Computed values

Compound & Symmetry & Method & Calculated min. direct gap [eV] \\
\hline
Rb2MnBr3Cl & Ama2 & HSE06 & 4.87 \\